[HSE06 hybrid DFT] alpha-quartz silica (P3₂21, trigonal), S–Na complex (S_O–Naᵢ), most stable geometry for each charge state (remark: the supercell may bias an open shell's anisotropy; depends on the cell's size; it may have changed its form; not checked against measurements): CTL (0/-1) referenced to the valence band edge, -2% in-plane biaxial strain on (001) = 5.453 eV